| formula | space group | method | remark | result |
|---|---|---|---|---|
| hexagonal Ba3Rh(CN)3 | P6_3/m | r2SCAN | - | four-phonon scattering fraction for heat-carrying modes at room temperature from the Boltzmann transport equation with r2SCAN 30 % |
| KBaBi | P63/mmc | HSE06 | - | calculated minimum direct band gap 0.36 eV |
| tetragonal Tl4SnTe2Se | I4cm | r2SCAN | - | mean atomic volume 32.6 A^3/atom |
| rhombohedral PbCdF6 | R-3 | r2SCAN | - | ρ_calc 5.77 g/cm3; ΔE vs. competing phases -21 meV/atom; cohesive energy E_c 3.39 eV per atom |
| tetragonal LaRuSi3 | I4mm | PBEsol, at 300 K with vibrations | - | PBEsol volume at room temperature including vibrational effects 17.87 A^3/atom |
| Na2Cd3O4 | Cm | a calculation of effective masses (r²SCAN on HSE06's structure, without spin-orbit coupling) | - | average hole effective mass 1.77 m_e; electron density-of-states effective mass 0.21 m_e; lightest principal electron mass 0.19 m_e; heaviest principal electron mass 0.28 m_e; vertical energy gap from the conduction band edge to the next band up 3.96 eV; hole DOS mass 4.25 m_e |
| tetragonal CuZn2InSe4 | I-4 | r2SCAN | - | mean atomic volume 23.6 A^3/atom |
| Ba3Pb2Se2 | R-3m | HSE06 with spin-orbit coupling | - | HSE06+SOC band gap 0.00 eV; topological energy gap from the HSE06 hybrid functional 0.00 eV |
| orthorhombic Ga3BO6 | Pnma | r2SCAN | or more | hole effective mass in the heaviest direction 50 m_e |
| orthorhombic Na2HgPb | Cmcm | r²SCAN+rVV10 | - | mean atomic volume 27.9 A^3/atom |
| Zn2GaTe2Cl3 | C2 | HSE06 | - | calculated minimum direct band gap 3.76 eV |
| FeIr3 | I4/mmm | r2SCAN | - | absolute spin polarisation at the Fermi level 1 % |
| InCl | Fm-3m | r2SCAN | - | electron density-of-states effective mass 0.80 m_e; lightest-direction m_e* (r2SCAN) 0.31 m_e; heaviest principal electron mass 0.31 m_e; vertical energy gap from the conduction band edge to the next band up 2.43 eV; hole DOS mass 0.89 m_e; effective hole mass m_h* along the direction of smallest mass 0.36 m_e |
| monoclinic NbSe2Cl2 | C2/m | HSE06 | - | net magnetic moment μ 0.00 μ_B/atom |
| monoclinic InRhSe2Cl2 | P2_1/m | r²SCAN+rVV10 | - | net magnetic moment μ 0.00 μ_B/atom |
| BiPoI | P3m1 | r²SCAN+rVV10 | - | net magnetic moment μ 0.00 μ_B/atom |